Calculated properties

| compound | symmetry | case | method | result | measured |
|---|---|---|---|---|---|
| tetragonal zirconia | - | +1.2% [110] uniaxial strain | PBEsol | lattice constant a 3.603 angstrom; cell parameter along the c axis 5.168 angstrom; theoretical density 6.101 g/cm3; mean nearest-neighbor separation 2.081 angstrom; minimum first-shell coordination distance d_min of Zr 2.081 angstrom; longest Zr bond length in the first coordination shell 2.081 angstrom | unstrained ZrO2 (tetragonal, P42/nmc): a = 5.11 Å (face-centred fluorite-type cell), density = 6.1 g/cm³ (high-temperature form) |
| YInF6 | No. 123 | - | LDA | formation energy from the elements -3.5 eV/atom | - |
| CoSb2 | Pa-3 | - | LDA | DOS near EF (about ±0.4 eV) 0.899 states/eV per atom | - |
| HfZrSnS6 | P3m1 | -1% biaxial strain in the (0001) plane | LDA | directionally averaged hole effective mass (harmonic mean) 0.656 m0 | - |